Computed values

Within r²SCAN ΔSCF on r²SCAN+rVV10 geometries, a Cl atom (in Cl3Si; bonded to Si; one of 3 alike) of the adsorbed product of the step O-SiMe3* + SiCl4 → O-SiCl3* + SiMe3Cl (earlier: SiMe3(NMe2) binds at O-H and loses NMe2 as HNMe2) on α-cristobalite SiO2(101) with 4.9 Q³ silanols/nm² (coverage 0.61 per nm²) (remark: its lab check passed, but had no case like this; the product may have lower forms) is found to have an EB(Cl 2p3/2) (adsorbate-free surface E_vac = 0, calibrated to one experimental line) of 206.24 eV.

Within B2GP-PLYP-D3(BJ)//ωB97X-D3(BJ), the gas-phase dissociative electron attachment e⁻ + PhNMe2 → Ph + NMe2⁻ (parent molecule: N,N-dimethylaniline) (remark: not checked against measurements) is found to have a thermochemical threshold at 0 K of 3.53 eV.

Within HSE06 on r²SCAN geometries, an O atom (neighbours Zn at 1.97 Å (which has 3 O), In at 2.24 Å (5 O), In at 2.28 Å (6 O), In at 2.31 Å (5 O); 2.75 Å from the defect) at an O vacancy holding one H (charge +1; as H on metal; the missing O was bonded to 2 In and 1 Zn; nearest metals Zn at 1.9 Å, In at 1.9 Å, In at 2.1 Å, Zn at 3.4 Å and Zn at 3.5 Å) in amorphous oxide of In and Zn in the atomic ratio 1:1 (remark: such values missed their lab check; a learned potential made the glass) is found to have a ¹⁷O C_Q of 4.89 MHz and an EFG asymmetry parameter η of 0.27.

CHNH* → CNH* + H* on Al/Sc-terminated Al3Sc(111) was studied in harmonic transition-state theory on rev-vdW-DF2 (remark: this method missed its lab check on barriers), where its log10 of the forward rate constant in s⁻¹ at 200 °C equals -2.1, its log10 of the forward rate constant in s⁻¹ at 300 °C equals 0.6, its log10 of the forward rate constant in s⁻¹ at 400 °C equals 2.6 and its log10 of the reverse rate constant in s⁻¹ at 300 °C, per site at unit coverages equals 4.7.